DFT results

Q: What does r2SCAN+rVV10 and r2SCAN give for CIPS (copper indium thiophosphate) (Cc, #9)?
A: The C46 is 1.4 GPa.

Task: estimate the r2SCAN and HSE06 result for CuMnGaS3 (Cm).
Answer: C46 -7.6 GPa